Simulation summary

When intergranular diffusion of Mg along the Σ5 (310)[001] symmetrical tilt boundary in fcc Rh is calculated with r²SCAN (remark: this method missed its lab check; may depend on the cell's width), the Ea along [001], with any defect formation energy included is 1.82 eV, the activation energy difference relative to bulk diffusion, along the easiest direction is -1.77 eV and the lowest grain-boundary diffusion activation energy relative to bulk, including the segregation energy is -2.25 eV.